Calculated properties

r2SCAN run on copper in Fm-3m, cubic, pair of substitutional In and Rh atoms on the Cu sublattice, supercell, N_sites = 108 finished: In–Rh separation in the most stable configuration found = 2.63 Å